| formula | symmetry | theory | result |
|---|---|---|---|
| yellow-phase RbSnI3 | Pnma | r2SCAN+rVV10 | electron m* (∥ b) 0.23 mₑ; me*[100] 1.1 mₑ; c-axis electron effective mass 20 mₑ |
| HgSn2Br4 | Cc | r2SCAN+rVV10 | barycentre of the filled part of the Br 4p band referenced to the valence band edge Ev -2.78 eV |
| Hf3Fe2Zn3 | P-62m | r²SCAN | bandwidth of hyperbolic dispersion 0.00 eV; interband ε2 averaged over 800–2500 nm 44 |
| HoCr2Si2 | I4/mmm | r²SCAN | interband ε2 averaged over 800–2500 nm 19 |